DFT results

Compound, Space group, System, Method, Remark, Result
molybdenum (Mo), "Im-3m, no. 229", "potassium diffusion by exchange with a vacancy, replacing molybdenum, with a molybdenum-site vacancy as its partner", DFT-r2SCAN, -, Bader charge of K (at the transition state) 0.42 e; magnetic moment of K (at the transition state) 0 μB; relaxation volume (at the transition state) 1.4 Å³; shortest K-Mo distance (at the transition state) 2.75 Å
an extra K atom in amorphous Ta75Si25, -, "relaxed from the largest voids, mean over sites", DFT-r2SCAN, a learned potential made the glass, Bader charge of K (at rest) 0.46 e; Bader volume of K (at rest) 13.8 Å³; magnetic moment of K (at rest) 0 μB; distance from K to its nearest atom (at rest) 2.68 Å
iridium monosilicide (IrSi), "Pnma, no. 62", potassium-for-iridium substitution (K_Ir), DFT-r2SCAN, -, Bader charge of K 0.57 e; magnetic moment of K 0 μB; relaxation volume 15.9 Å³; shortest K-Si distance 2.69 Å; shortest K-Ir distance 2.89 Å
alpha-quartz silica, "P3221, no. 154", "hafnium-potassium pair (Hf_Si–K_i), charge +1, atom: K with 8 O at 2.42 to 2.98 Å and 3 Si at 2.96 to 3.09 Å, part of the defect", DFT-r2SCAN, -, Bader charge of K (ground state) 0.84 e